Q: What does LAK on r²SCAN geometries give for an O atom (bonded to 1 In, 1 Ga and 2 Zn; 3.21 Å from the defect) at an O vacancy holding one H (charge -1; as H on metal; the missing O was bonded to 1 In, 1 Ga and 2 Zn; nearest metals Ga at 2.0 Å, Zn at 2.1 Å, Zn at 2.1 Å, In at 2.5 Å and Ga at 3.3 Å) in amorphous In-Ga-Zn oxide (In:Ga:Zn = 3:1:2) (remark: such values missed their lab check; a learned potential made the glass; it may ionize in a larger cell; metals trap two of the electrons, and in HSE06 such forms are almost never as stable as charge +1)?
A: The ¹⁷O quadrupole coupling C_Q (eQV_zz/h) is -2.45 MHz.

Q: What does RPBE//r²SCAN+rVV10 give for the reaction O-H* + O-SnMe(NMe2)2* → (O)2SnMe(NMe2)* + HNMe2 (later ligand exchange; following O-H* + SnMe(NMe2)3 → O-SnMe(NMe2)2* + HNMe2; the grafted Sn is bonded to one O and one OH of the surface) on hydroxylated rutile SnO₂(110) with terminal OH at 4.7 nm⁻² and bridging OH at 4.7 nm⁻² (1.29 nm² supercell) (remark: r2SCAN+rVV10 missed its lab check on barriers; other bonds change too; sensitive to the slab's thickness)?
A: The reverse barrier height with respect to the products in their adsorbed state is 0.53 eV and the effective energy barrier including the desorption step (largest climb from any state to any later state) is 0.32 eV.

Q: What does r²SCAN+rVV10 give for a single Zn adatom on diamond(111):H with every top C atom bearing one H?
A: The nearest-neighbor H distance at the lowest-energy site is 2.97 Å, the zad − z_top(clean) at the lowest-energy site is 2.60 Å, the net atomic charge from Bader analysis at the most stable site is 0.01 e and the adatom local spin magnetic moment, magnitude, by Hirshfeld analysis at the energetically most favorable site is 0.00 μ_B.

Task: estimate the r²SCAN+rVV10 result for the band of the O-H stretch of weakly hydrogen-bonded OH bonded to Si (the lower in wavenumber of 2 such; 2 modes per cell) at the reacting site before the step O-H* + Mo(NtBu)2(NMe2)2 → O-Mo(NtBu)2(NMe2)* + HNMe2 on Q³ α-cristobalite SiO₂(101) surface (4.9 SiOH nm⁻²) (1.6 nm² surface cell) (remark: such values missed their lab check in r2SCAN+rVV10; rough for a hydrogen-bonded group).
Answer: anharmonic wavenumber estimated from a Morse potential 3499 cm⁻¹